LAK on r2SCAN geometries gives an O atom (neighbours Ga at 1.86 Å (which has 4 O), Ga at 1.88 Å (4 O), Ga at 1.96 Å (5 O); 2.95 Å from the defect) at an O vacancy holding one H (charge -1; as H on metal; the missing O was bonded to 3 Ga; nearest metals Ga at 1.9 Å, Ga at 2.1 Å, Ga at 2.4 Å, Ga at 2.7 Å and Ga at 3.4 Å) in amorphous In-Ga oxide (In:Ga = 1:2) (remark: such values missed their lab check; a learned potential made the glass; it may ionize in a larger cell; metals trap two of the electrons, and in HSE06 such forms are almost never as stable as charge +1) a C_Q (e²qQ/h) of ¹⁷O of 5.79 MHz and an EFG asymmetry parameter η of 0.68.
r2SCAN meta-GGA predicts that a Zn atom (bonded to 5 O at 1.92 to 2.27 Å) in amorphous Ga-Zn-O with Ga:Zn = 5:1 (quenched structure 7, no defects) (remark: such values missed their lab check; a learned potential made the glass; the sign means little, as η is near 1) has a C_Q(⁶⁷Zn) of 16.2 MHz and an EFG asymmetry parameter η of 0.94.
harmonic transition-state theory on rev-vdW-DF2 gives the decomposition of surface-bound CH$_{3}$CH$_{2}$OH to surface-bound CH$_{3}$CHOH and H on Ir(111) with 2.9 coadsorbed PF$_{3}$ per nm² (surface cell area 1.03 nm²) (remark: this method missed its lab check on clean surfaces' barriers) a log10(k$_{1}$/s⁻¹), forward step, T = 200 °C of 7.2, a log10(k$_{1}$/s⁻¹), forward step, T = 300 °C of 8.2, a log10(k$_{1}$/s⁻¹), forward step, T = 400 °C of 9.0 and a common logarithm of the rate constant of the back reaction in s⁻¹ per site, at 300 °C and unit coverages of 6.0.
r2SCAN meta-GGA predicts that P trapped at a vacancy of Ta in TaSi2 (space group P6222) (P next to 7 Si and 2 Ta, including the vacancy's formation, P taken from PH3 with release of H2, removed Ta referred to the pure element) (remark: not checked against measurements) has an E$_{sol}$ (no ZPE) of 4.66 eV and an E$_{sol}$ (with ZPE) of 4.46 eV.
r2SCAN meta-GGA gives an O atom (bonded to 1 In, 2 Ga and 1 Zn at 1.92 to 2.21 Å) in a-In–Ga–Zn–O with cation ratio In:Ga:Zn = 1:3:6 (quenched structure 5, no defects) (remark: such values missed their lab check; a learned potential made the glass) a C_Q (e²qQ/h) of ¹⁷O of -2.19 MHz and an EFG asymmetry parameter η of 0.78.
r2SCAN meta-GGA predicts that an O atom (bonded to 1 Ga and 3 Zn; to 1 Ga and 2 Zn without the defect; 3.19 Å from the defect) at an O vacancy with one H 4.0 Å away (charge +1; as H on metal; the missing O was bonded to 1 In and 2 Zn; the metals nearest to the vacant site are Zn at 1.8 Å, In at 2.2 Å, Zn at 2.3 Å, In at 2.8 Å and Ga at 3.1 Å) in InGaZnO$_{4}$ quenched into the amorphous state at 270 K ps⁻¹ (remark: such values missed their lab check; a learned potential made the glass; includes a lasting rearrangement of the glass) has a C_Q (e²qQ/h) of ¹⁷O of -3.79 MHz and an EFG asymmetry parameter η of 0.50.
HSE06 on r2SCAN geometries gives an O atom (bonded to 2 In and 1 Ga; to 1 In, 1 Ga and 1 Zn without the defect; 3.29 Å from the defect) at an O vacancy (charge +2; the missing O was bonded to 1 In, 1 Ga and 1 Zn; nearest metals In at 2.3 Å, Zn at 2.7 Å, Zn at 2.7 Å, Ga at 3.2 Å and Ga at 3.4 Å) in a-In–Ga–Zn–O with cation ratio In:Ga:Zn = 4:2:3 (remark: such values missed their lab check; a learned potential made the glass; includes a lasting rearrangement of the glass) a C_Q (e²qQ/h) of ¹⁷O of 5.63 MHz.
ωB97M-V/C-PCM//B3LYP-D4 gives the OH⁻-induced splitting of the Si–Si linkage in Si(SiH$_{3}$)$_{3}$-SiH$_{3}$ (a molecular model of silicon) in water with N(CH$_{3}$)$_{4}$⁺ present (associative reaction path, 1 M etchant as a preformed complex, 3 added explicit waters) (remark: this method missed its lab check; the change with temperature is unreliable) a per-bond log10 TST rate (rate in s⁻¹) for 1 M preassociated etchant at T = 80 °C of 3.2.
r2SCAN ΔSCF gives the nearest metal to an H on metal at interstitial H (charge -1) in a-In–Ga–Zn–O with cation ratio In:Ga:Zn = 2:3:1 (remark: not checked against measurements; a learned potential made the glass; without the cell's charged background, about 0.2 eV higher per unit of positive charge; some sites aren't minima in HSE06; some sites include a lasting rearrangement of the glass; most sites probably have a lower form) a site-averaged In 3d CLS (11 In sites, site BE minus mean In BE in the defect-free film) of -0.08 eV, a min. ΔBE(In 3d) (11 In sites, vs. mean In BE of the defect-free film) of -0.54 eV, a highest In 3d core-level shift among 11 In sites, relative to the mean In 3d binding energy of the defect-free film of 0.59 eV, a relative In 3d binding energy (In mean in the defect-free film set to zero), mean across the 5 sites with 4 O + 1 H coordination of 0.00 eV and a relative In 3d binding energy (In mean in the defect-free film set to zero), mean across the 6 sites with 5 O + 1 H coordination of -0.15 eV.
PBEsol on HSE06 geometries gives N at the O position ($\mathrm{N_{O}}$) in cubic In$_{2}$O$_{3}$ (charge +2, spin 1/2, about C1 symmetry, nucleus: In with 5 O at 2.09 to 2.21 Å and 1 N at 2.32 Å, 2.32 Å from the atom with the most spin) a NQCC of ¹¹⁵In of 269 MHz and a net unpaired spin inside the atomic Voronoi polyhedron of 0.018 electrons.
PW6B95-D3(BJ)//ωB97X-D3(BJ) gives the gas-phase abstraction Rh(cod)Cp + Br → Rh(cyclo[CH2CH2CHCHCH2CHCHCH])Cp + HBr (cod: 1,5-cyclooctadiene) (remark: the same calculation in ωB97M-V missed its lab check on transition metals' reaction enthalpies) a ΔH$_{r}$(T = 298 K) of -1.7 kJ mol⁻¹.
TASK predicts that the Ge_Ga substitutional defect near the Si$_{3}$N$_{4}$/GaN interface, polar-face model (d = 3.2 Å into GaN, interface 1: Ga-polar GaN(0001)/Si$_{3}$N$_{4}$) (remark: one site in one model; one charge is only metastable; the same calculation in HSE06 missed its lab check) has a (+1/0) charge transition level above the VBM of GaN of 3.37 eV.
PBE0-D4//rev-vdW-DF2 predicts that solid Fe(C5H4F)2 (C5H4F has SMILES Fc1cc[cH-]c1) (P21/c molecular crystal with 4 formula units in the primitive unit cell) (remark: the same calculation in rev-vdW-DF2 missed its lab check on differences between like compounds; melting and decomposition are ignored; this method overstates metal-organics' vapor pressures, on average over tenfold) has a decadic logarithm of the saturation pressure p$_{sat}$ in Pa at 0 °C of 2.0, a decadic logarithm of the saturation pressure p$_{sat}$ in Pa at 25 °C of 3.1, a decadic logarithm of the saturation pressure p$_{sat}$ in Pa at 50 °C of 4.1, a decadic logarithm of the saturation pressure p$_{sat}$ in Pa at 100 °C of 5.6 and a sublimation temperature at 1 Torr vapor pressure of 276 K.
ωB97M-V//ωB97X-D3(BJ) predicts that the gas-phase dissociation WCl4(OiPr)2⁻ → WCl4(OiPr) + OiPr⁻ (remark: not checked against measurements; far from the other functionals) has a D(0 K) of 4.70 eV.
r2SCAN meta-GGA predicts that an O atom (bonded to 2 In, 1 Ga and 1 Zn; 3.55 Å from the defect) at interstitial H (charge -1; as a hydroxyl; nearest metals In at 2.5 Å, In at 2.6 Å, In at 2.7 Å, In at 2.7 Å and In at 3.0 Å) in a-In–Ga–Zn–O with cation ratio In:Ga:Zn = 10:1:1 (remark: not checked against measurements; a learned potential made the glass; it may ionize in a larger cell; metals trap two of the electrons, and in HSE06 such forms are almost never as stable as charge +1; includes a lasting rearrangement of the glass; without the cell's charged background, about 0.2 eV higher per unit of positive charge; with the core hole its sign may differ) has an initial-state O 1s core-level binding energy shift relative to the O average in the defect-free film of 0.71 eV and an O 1s binding energy shift without final-state effects, relative to the same atom in the absence of the defect of -0.27 eV.
LAK on r2SCAN geometries predicts that an O atom (bonded to 1 In and 2 Ga; to 1 In, 2 Ga and 1 Zn without the defect; 3.91 Å from the defect) at an O vacancy (charge +2; the missing O was bonded to 2 Ga and 1 Zn; nearest metals Ga at 2.0 Å, Ga at 2.3 Å, Ga at 2.6 Å, Zn at 2.7 Å and In at 3.4 Å) in amorphous In-Ga-Zn oxide (In:Ga:Zn = 1:4:1) (remark: such values missed their lab check; a learned potential made the glass; includes a lasting rearrangement of the glass) has a C_Q (e²qQ/h) of ¹⁷O of 4.03 MHz.